Calculated properties

Task: estimate the DFT-HSE06 result for In2Al5P6As (R3m) (-0.75% biaxial strain in the (11-20) plane).
Answer: calculated smallest direct gap 2.744 eV, energy difference ΔE with respect to the unstrained lattice 1.341 meV per atom and mean biaxial stress (tension positive) -1.277 GPa